## diamond cubic Si (Fd-3m), Bi on Si's site next to Te on Si's site, charge 0, spin 1/2, about C3v symmetry, nucleus: Te with 3 Si at 2.57 to 2.58 Å and 1 Bi at 3.21 Å, part of the defect, 2.57 Å from the atom with the most spin
DD-PBE0 on HSE06 geometries results
remark: probably depends on the cell's size; the isotropic part lacks core polarization
Fermi contact hyperfine coupling of ¹²⁵Te: -1779 MHz
anisotropic ¹²⁵Te hyperfine constant b (A∥ = a + 2b): -46.0 MHz

## cubic gallium phosphide, H at an interstitial site paired with Te on the P site, charge +1, spin 1/2, about Cs symmetry, nucleus: Te with 4 Ga at 2.62 to 2.66 Å and 1 H at 2.64 Å, part of the defect, 5.98 Å from the atom with the most spin
DFT-HSE06 results
remark: this charge is never the stable one; the isotropic part lacks core polarization; in a test radical the isotropic part was over 25% off the all-electron value
Fermi contact hyperfine coupling of ¹²⁵Te: 10.2 MHz
anisotropic ¹²⁵Te hyperfine constant b (A∥ = a + 2b): -6.00 MHz

## zinc-blende GaAs (F-43m), Te on As's site next to a vacancy of Ga, charge 0, spin 1, about C3v symmetry, nucleus: Te with 3 Ga at 2.64 Å, part of the defect, 3.68 Å from the atom with the most spin
PBEsol on HSE06 geometries results
remark: the ground state is unsure; probably depends on the cell's size; rough, as it's sensitive to the k-mesh; the isotropic part lacks core polarization; in a test radical the isotropic part was over 25% off the all-electron value
Fermi contact hyperfine coupling of ¹²⁵Te: 19.7 MHz
anisotropic ¹²⁵Te hyperfine constant b (A∥ = a + 2b): 5.28 MHz